compound	space group	case	theory	net spin moment of the cell [μB]	largest spin moment on one atom [μB]
InAl2As3	Cc	Ti substituting for Al (site 1 of 2), 1 in 12	DFT (PBEsol)	1	0.728